Within r2SCAN+rVV10, a 0°-aligned WSe2/WSe2 bilayer (bottom layer AbA, top layer BcB) (P⊥ = 8 GPa, sites bottom → top, anions uppercase) (remark: not checked against measurements) is found to have a net number of electrons transferred per unit area from the lower layer to the upper layer of 4.82 ×10¹² cm⁻².